Crystal; Space group; Method; Formation energy [eV per atom]; measured
Na3As-type sodium antimonide; -; r2SCAN, corrected for spin-orbit coupling; -0.6; formation enthalpy -197.6 kJ/mol
orthorhombic lithium thiogallate; -; SCAN; -1.2; -
tetragonal lanthanum copper oxysulfide; P4/nmm; DFT-PBE; -2.0; -
scheelite-type potassium periodate; -; DFT-PBE; -0.7; formation enthalpy -467.2 kJ/mol (298 K)